Within r2SCAN, a Ga atom (bonded to 4 O; 3.02 Å from the defect) at interstitial H (charge +1; as a hydroxyl; nearest metals In at 2.6 Å, In at 2.6 Å, Zn at 2.8 Å, Ga at 3.0 Å and Ga at 3.0 Å) in low-density amorphous InGaZnO$_{4}$ (5.53 g/cm³) (remark: not checked against measurements; a learned potential made the glass; without the cell's charged background, about 0.2 eV higher per unit of positive charge; with the core hole its sign may differ) is found to have an initial-state Ga 1s core-level binding energy shift relative to the Ga average in the defect-free film of -0.19 eV and a Ga 1s binding energy shift without final-state effects, relative to the same atom in the absence of the defect of 0.12 eV.